First-principles data

| crystal | space group | system | functional | remark | result |
|---|---|---|---|---|---|
| W2N | I4_1/amd, #141 | Ti atom occupying a W lattice site (Ti_W) | PBEsol on r²SCAN geometries | not checked against measurements; the host's order may not be its lowest | dissolution energy of Ti with elemental bulk Ti and W as reference states -2.61 eV |
| additional lithium atom in the amorphous SrTiO3 matrix | - | q = +1, EF = Eg/2 above the VBM, average of the lowest-energy sites of all cells | DD-PBE0 on r²SCAN geometries | not checked against measurements; a learned potential made the glass | solution energy referenced to the isolated Li atom -4.16 eV |
| interstitial Al atom in a-SiO2 with an OH:Si ratio of 1:6 | - | q = +2, EF = Eg/2 above the VBM, average of the lowest-energy sites of all cells | DD-PBE0 on r²SCAN geometries | not checked against measurements; the glass is a bond-switching model | solution energy referenced to the isolated Al atom -2.67 eV |
| TiC | Fm-3m | Ni on C's site | r2SCAN meta-GGA | not checked against measurements | E_sol(Ni), μ_Ni = E_bulk(Ni), μC = E(diamond) 3.71 eV |
| TiSi2 | Fddd, #70 | Mg atom occupying a Ti lattice site (Mg_Ti), Δμi ≤ 0 and vacancy E_f ≥ 0 as the only bounds on the rich limits, no limits from other compounds | r2SCAN meta-GGA | not checked against measurements | Mg impurity formation energy in the Ti-rich limit, referenced to bulk Mg 3.10 eV; Mg impurity formation energy in the Si-rich limit, referenced to bulk Mg 1.51 eV |
| H-free amorphous silicon oxycarbide with 9 at.% C (Si42C10O64 model) | - | one H2 molecule, lowest-energy site in one cell, centered 3.05 Å from the nearest atom of the pristine glass, shortest contact H–O 2.75 Å | r²SCAN on r²SCAN+rVV10 geometries | not checked against measurements; the glass is a bond-switching model | binding energy of the dissolved species in the host (free gas as zero, negative if bound) -0.03 eV |
| additional bismuth atom in the amorphous Al2O3 matrix | - | q = +2, EF = Eg/2 above the VBM, average of the lowest-energy sites of all cells | PBEsol on r²SCAN geometries | not checked against measurements; a learned potential made the glass | E_sol (ref. bulk Bi) 2.92 eV; solution energy referenced to the isolated Bi atom 0.02 eV |
| BPSG with an atomic ratio B:P:Si = 3:2:14 (modeled as Si28B6P4O75) | - | one CH4 molecule, lowest-energy site in one cell, centered 2.97 Å from the nearest atom of the pristine glass, shortest contact H–O 2.52 Å | r²SCAN+rVV10 | not checked against measurements; the glass is a bond-switching model | binding energy of the dissolved species in the host (free gas as zero, negative if bound) -0.28 eV; E_sol(with ZPE) − E_sol(without ZPE) 0.06 eV |
| a-Si:H with C_H = 10 at.% (simulation cell: H12Si108) | - | one CO2 molecule, lowest-energy site in one cell, centered 2.8 Å from the nearest atom of the pristine glass, shortest contact O–Si 2.87 Å | r²SCAN+rVV10 | not checked against measurements; a learned potential made the glass; for the intact gas, which may also react with the glass | binding energy of the dissolved species in the host (free gas as zero, negative if bound) 0.55 eV; E_sol(with ZPE) − E_sol(without ZPE) 0.02 eV |
| Y interstitial in hydrogenated amorphous silicon carbonitride (a-SiCN:H, 39 at.% H) | - | q = +3, EF = Eg/2 above the VBM, average of the lowest-energy sites of all cells | r2SCAN meta-GGA | not checked against measurements; the glass is a bond-switching model; the glass settled further in some cells | E_sol (ref. bulk Y) 2.75 eV; solution energy referenced to the isolated Y atom -1.36 eV |
| an extra P atom in amorphous Ta4N5 | - | relaxed from the largest voids, mean over sites | RPBE on r²SCAN geometries | not checked against measurements; a learned potential made the glass | E_sol (ref. bulk P) -0.10 eV |
| additional palladium atom in the amorphous WN matrix | - | atom relaxed after insertion at the largest voids, unweighted mean over sites | PBEsol on r²SCAN geometries | not checked against measurements; a learned potential made the glass; the glass settled further at some sites | E_sol (ref. bulk Pd) 0.54 eV |
| V2N | P-31m, #162 | W atom occupying a vanadium lattice site (W_V) | optB86b-vdW on r²SCAN geometries | not checked against measurements | dissolution energy of W with elemental bulk W and V as reference states 1.27 eV |
| TaSi2 | P6_222, #180 | Ni atom occupying a Ta lattice site (Ni_Ta) | PBEsol on r²SCAN geometries | not checked against measurements | dissolution energy of Ni with elemental bulk Ni and Ta as reference states 2.17 eV |
| extra molybdenum atom in organosilicate glass (SiCOH) with one methyl group per three Si | - | q = +2, EF = Eg/2 above the VBM, average of the lowest-energy sites of all cells | HSE06 on r²SCAN geometries | not checked against measurements; the glass is a bond-switching model | solution energy referenced to the isolated Mo atom -0.35 eV |
| an extra Ru atom in amorphous AlN | - | charge +4, Fermi level at mid-gap, mean over cells' lowest sites | DD-PBE0 on r²SCAN geometries | not checked against measurements; a learned potential made the glass | solution energy referenced to the isolated Ru atom 0.75 eV |
| Zr | P6_3/mmc, #194 | substitutional Ag (Ag_Zr) | r2SCAN meta-GGA | not checked against measurements | dissolution energy of Ag, referenced to bulk Ag 0.26 eV |
| amorphous SiO2 of low density | - | one NH3 molecule, at one cell's lowest site, centred 2.32 Å from the nearest atom of the undisturbed glass, closest contact H to O 1.94 Å | PBE0-D3(BJ) on r²SCAN+rVV10 geometries | not checked against measurements; the glass is a bond-switching model | binding energy of the dissolved species in the host (free gas as zero, negative if bound) -0.69 eV |
| W | Im-3m | interstitial I, most stable site, I next to 9 W, host W displaced off the lattice sites, I taken from HI with release of H2 | PBEsol on rescaled r²SCAN geometries | not checked against measurements; the small cell strains the interstitial, raising its energy | solution energy E_sol excluding zero-point energy 13.84 eV; ZPE-corrected solution energy (ZPE from r2SCAN) 13.88 eV |
| MoP | P-6m2, #187 | Cu interstitial (Cu_i) | PBEsol on r²SCAN geometries | not checked against measurements | dissolution energy of Cu, referenced to bulk Cu 3.27 eV |
| Ta2N | P-31m, #162 | Ni interstitial (Ni_i) | r2SCAN meta-GGA | not checked against measurements | dissolution energy of Ni, referenced to bulk Ni 3.27 eV |
| IrAl | Pm-3m, #221 | F trapped at a vacancy of Ir, F coordinated by 6 Al, vacancy formation energy included, F referenced to F2 gas and removed Ir to elemental Ir | RPBE on rescaled r²SCAN geometries | not checked against measurements; the real crystal is probably full of vacancies, unlike this ideal one | solution energy E_sol excluding zero-point energy -0.67 eV; ZPE-corrected solution energy (ZPE from r2SCAN) -0.66 eV |
| an extra Mo atom in amorphous HfSiO4 | - | charge +2, Fermi level at mid-gap, mean over cells' lowest sites | r²SCAN+rVV10 on r²SCAN geometries | not checked against measurements; a learned potential made the glass | E_sol (ref. bulk Mo) 1.70 eV; solution energy referenced to the isolated Mo atom -4.29 eV |
| phosphosilicate glass (PSG) with P:Si = 1:8 (Si32P4O74 model) | - | one N2 molecule, lowest-energy site in one cell, centered 3.21 Å from the nearest atom of the pristine glass, shortest contact N–O 3.08 Å | r²SCAN on r²SCAN+rVV10 geometries | not checked against measurements; the glass is a bond-switching model | binding energy of the dissolved species in the host (free gas as zero, negative if bound) -0.09 eV |
| TiAl3 | I4/mmm, #139 | Co atom occupying an Al lattice site (Co_Al), most favorable crystallographically distinct site | PBEsol on r²SCAN geometries | not checked against measurements | dissolution energy of Co with elemental bulk Co and Al as reference states 0.89 eV |
| an extra Cu atom in amorphous SiOₓ with x = 1.5 | - | charge +1, Fermi level at mid-gap, mean over cells' lowest sites | r2SCAN meta-GGA | not checked against measurements; the glass is a bond-switching model; the glass settled further in some cells | E_sol (ref. bulk Cu) 2.40 eV; solution energy referenced to the isolated Cu atom -1.49 eV |
| Co | Fm-3m, #225 | C trapped at a vacancy, FM, C with 5 Co neighbors, vacancy formation energy included, C chemical potential from diamond | r²SCAN on rescaled RPBE geometries | not checked against measurements; this functional tends to overestimate metals' moments | solution energy E_sol excluding zero-point energy 2.96 eV |
| CoSi2 | Fm-3m, #225 | Ru atom occupying a Co lattice site (Ru_Co), Δμi ≤ 0 and vacancy E_f ≥ 0 as the only bounds on the rich limits, no limits from other compounds | PBEsol on r²SCAN geometries | not checked against measurements | Ru impurity formation energy in the Co-rich limit, referenced to bulk Ru 1.01 eV; Ru impurity formation energy in the Si-rich limit, referenced to bulk Ru -0.72 eV |
| amorphous Si4O5N2 network | - | one triplet O2 molecule, deepest energy well in a single cell, centered 2.69 Å from the closest atom of the undisturbed matrix, with a closest O–O contact of 2.77 Å | PBE0-D3(BJ) on r²SCAN+rVV10 geometries | not checked against measurements; a learned potential made the glass; the search can miss sites where the gas takes an electron or reacts | binding energy of the dissolved species in the host (free gas as zero, negative if bound) -0.08 eV |
| NiSi | Pnma | Fe on Ni's site | r2SCAN meta-GGA | not checked against measurements | dissolution energy of Fe with elemental bulk Fe and Ni as reference states 0.55 eV |
| amorphous TiSi2O6 | - | one H2 molecule, at one cell's lowest site, centred 3.13 Å from the nearest atom of the undisturbed glass, closest contact H to O 2.84 Å | r²SCAN+rVV10 | not checked against measurements; a learned potential made the glass | binding energy of the dissolved species in the host (free gas as zero, negative if bound) -0.13 eV; E_sol(with ZPE) − E_sol(without ZPE) 0.06 eV |
| Mo | Im-3m, #229 | B trapped at a vacancy, vacancy creation plus B insertion beside 13 Mo, B2H6 dissociating to supply B and give off H2 | RPBE on rescaled r²SCAN geometries | not checked against measurements | solution energy E_sol excluding zero-point energy 2.09 eV; ZPE-corrected solution energy (ZPE from r2SCAN) 1.70 eV |